DFT results

compound & symmetry & theory & modulus of rigidity (G) [GPa] & Young's modulus [GPa] \\
\hline
BaMg$_4$Si$_2$ & Cmmm & r²SCAN & 40 & 94 \\
YFe2Al10 & Cmcm & r²SCAN & 76 & 182 \\
Y$_{12}$Ni$_6$Cd & Im$\bar{3}$ & r²SCAN & 26 & 68 \\
indium(I) selenide & P$\bar{3}$m1 & r²SCAN+rVV10 & 18 & 47 \\
Al$_4$SiC$_4$ & P6$_3$mc & r²SCAN+rVV10 & 136 & 326 \\
orthorhombic TbCu6Al6 & Immm, orthorhombic & r²SCAN & 85 & 208 \\
Y2MnCo2 & Immm & r²SCAN & 33 & 87 \\
Ag$_2$BeSiS$_4$ & I$\bar{4}$ & r²SCAN+rVV10 & 21 & 59 \\
Ca$_5$Al$_9$ & R$\bar{3}$m & r²SCAN & 36 & 88 \\
Nb2CuSi2 & Immm & r²SCAN & 111 & 281 \\
Ca$_2$VO$_3$ & Immm & r²SCAN+U & 89 & 219 \\
La$_7$PBr$_{12}$ & R$\bar{3}$ & r²SCAN+rVV10 & 11 & 28 \\
Mg$_3$Se$_4$O$_{10}$Cl$_2$ & C2/m & r²SCAN+U & 26 & 65 \\
KBaBP$_2$O$_8$ & Cc & r²SCAN & 29 & 77 \\
Ga$_8$SbAs$_7$ & P$\bar{4}$2m & r²SCAN+rVV10 & 46 & 113 \\
Sr$_2$CuGa & R3m & r²SCAN & 10 & 25 \\
Ag$_2$HgGeS$_4$ & I$\bar{4}$2m & r²SCAN+rVV10 & 14 & 40 \\
Sr$_2$ScNbO$_6$ & P2$_1$/c & r²SCAN+rVV10 & 89 & 227 \\
YSCl & Pmmn & r²SCAN+rVV10 & 18 & 45 \\
Ca$_4$GdBi$_3$ & P$\bar{6}$c2 & r²SCAN & 25 & 63 \\
ScZr$_2$Bi & I$\bar{4}$ & r²SCAN & 40 & 102 \\
TlHfTe2 & P-3m1 & r²SCAN+rVV10 & 22 & 57 \\
Heusler Pd$_2$MnGe & Fm$\bar{3}$m & r²SCAN & 24 & 68 \\
Mg$_3$CdSe$_4$ & P$\bar{4}$3m & r²SCAN & 17 & 46 \\
Mn$_3$Se$_2$S$_4$ & Pbca & r²SCAN & 36 & 90 \\
AgZn$_3$GaS$_5$ & P1 & r²SCAN & 29 & 78 \\
MnFeGa$_2$ & I4/mmm & r²SCAN & 56 & 145 \\
ZrTi$_3$N$_4$ & Cmmm & r²SCAN & 181.8 & 449 \\
Nb$_2$Sn & I4/mmm & r²SCAN & 85 & 216 \\
Ni$_2$AlGe$_3$ & C222$_1$ & r²SCAN & 83 & 206 \\
Zr$_2$Ta$_2$C$_3$ & C2/m & r²SCAN & 150 & 366 \\
antiperovskite Ca$_3$BiN & - & r²SCAN & 52 & 120 \\